Ta4Mo (R-3m) / WC / density of states within about 0.2 eV of the Fermi level: 1.101 states/eV per atom
Ni2ZnAl2 (P4/mbm, tetragonal) / PBEsol / density of states within about 0.4 eV of the Fermi level: 0.255 states/eV per atom / shear modulus (Hill average): 71.52 GPa / Young's modulus (Hill average): 184.0 GPa / elastic constant C11: 234.4 GPa / elastic constant C12: 96.43 GPa / elastic constant C13: 112.6 GPa